Calculated properties

Calculations on bis(ethylcyclopentadienyl)ruthenium adsorbed on rutile SnO2(110) terminated by 4.7 terminal and 4.7 bridging OH groups per nm² (1.29 nm² cell) with r²SCAN+rVV10 (remark: an electron probably moves on adsorption; sensitive to the slab's thickness) yield a change in surface dipole moment per simulation cell upon adsorption (positive when its positive end faces outward) of 0.40 e Å, a ZPE correction to the adsorption energy of 0.01 eV and an entropy change on adsorption (harmonic approximation, 250 °C, 1 bar) of -181 J/(mol K).
Calculations on the reaction O-H* + MoCl5 → O-MoCl4* + HCl on OH/H-terminated Si(100)-(2×1) (one of each per dimer, all OH on the same side of the dimer row) (1.18 nm² cell) with HSE06-D3(BJ)//r²SCAN+rVV10 with a CCSD(T) cluster correction (remark: r2SCAN+rVV10 missed its lab check on barriers; other bonds change too) yield a ΔE‡ relative to the separated reactants of -1.12 eV.
Calculations on trichloro(cyclopentadienyl)hafnium adsorbed on a full inhibitor layer of butanethiol (bound by BuSH → C4H9S* + ½ H2; 6.1 per nm²) on bare (110) face of tungsten (1.48 nm² cell) with r²SCAN+rVV10 yield a minimum interatomic distance between Cl of the adsorbed molecule and H of the inhibitor layer of 2.99 angstrom, a z-position of the precursor Hf relative to the top heavy atom of the undisturbed layer of 3.9 angstrom and a Q_Bader(adsorbate) of -0.10 e.
Calculations on the reaction O-H* + MoO2Cl2 → O-MoO2Cl* + HCl at a full inhibitor layer of acetylacetone (enol) (bound by Hacac + OH* → C5H7O2* + H2O; 3.6 per nm²), less one molecule per cell, on amorphous Al2O3 with 7.2 OH per nm² (1.11 nm² cell, gas at 10 Pa) with transition-state theory on HSE06-D3(BJ)//r²SCAN+rVV10 (remark: not checked against measurements; from a constrained structure, not a true saddle; one patch of a glass that a learned potential made; the slab has a lower form; the top may be a constrained point on the way into the layer; with estimated vibrations) yield a log10(r_net / s⁻¹) per site at 250 °C, competing reactions neglected of 0.2, a log10(r_net / s⁻¹) per site at 400 °C, competing reactions neglected of -0.1 and a log10(r_net / s⁻¹) per site at 550 °C, competing reactions neglected of -0.3.
With ωB97M-V//r²SCAN+rVV10, we obtain for the reaction Mo(cht)(CO)3 → Mo(cht)(CO)2* + CO (Mo(cht)(CO)3 = tricarbonyl(cycloheptatriene)molybdenum) on a-HfO2 with a surface OH coverage of 6.7 per nm² (1.19 nm² cell) (remark: not checked against measurements; one patch of a glass that a learned potential made) a reaction energy with the products still adsorbed, referenced to the separated reactants of -0.49 eV, a reaction energy including product desorption, relative to the separated reactants of -0.24 eV and an energy cost of desorbing the volatile by-product of 0.25 eV.
Calculations on the reaction Ru(acac)3 → C15H20O6Ru* + H* (by C-H scission; Ru(acac)3 = tris(acetylacetonato)ruthenium) at a full inhibitor layer of butanethiol (bound by BuSH → C4H9S* + ½ H2; 5.7 per nm²), less one molecule per cell, on bare (0001) face of ruthenium (1.57 nm² cell) with rev-vdW-DF2//r²SCAN+rVV10 (remark: not checked against measurements; a product has no bond to the surface, and might desorb) yield a reaction energy with the products still adsorbed, referenced to the separated reactants of 0.01 eV.
With transition-state theory on optB88-vdW//r²SCAN+rVV10, we obtain for the reaction C2H5S* → C2H4 + SH* at a full inhibitor layer of diethyl disulfide (bound by Et2S2 → 2 C2H5S*; 2.8 per nm²) on clean TiN(100) (1.78 nm² cell) (remark: r2SCAN+rVV10 missed its lab check on layers' densities and losses; a lower path may exist; with estimated vibrations) an Arrhenius parameter Ea for the forward rate constant at 250 °C of 1.84 eV, a log10 of the forward rate constant in s⁻¹ at 250 °C of -3.3 and a log10 of the rate constant of the reverse reaction in s⁻¹ at 250 °C of 3.5.
With HSE06-D3(BJ)//r²SCAN+rVV10, we obtain for the reaction O-H* + HfCl4 → O-HfCl3* + HCl at a full inhibitor layer of (dimethylamino)trimethylsilane (bound by SiMe3(NMe2) + H* → SiC3H9* + C2H7N; 2.8 per nm²), less one molecule per cell, on native cobalt oxide, modelled as wurtzite CoO(0001) with 5.7 bridging OH/nm² (1.40 nm² cell) (remark: not checked against measurements; from a constrained structure, not a true saddle; the products lie above the transition state) a ΔE‡ relative to the separated reactants of -2.63 eV and a TS energy on the inhibited surface relative to that on the uninhibited surface, each at its best site of 0.07 eV.